Computed values

formula  symmetry  case  theory  computed band-gap energy [eV]
ZrRuIn  -  (010) film, about 12 Å thick ({001} on the underlying tetragonal axes)  r2SCAN  0.0
AlGa5Te6  Cm  -  HSE06+D3(BJ)  0.7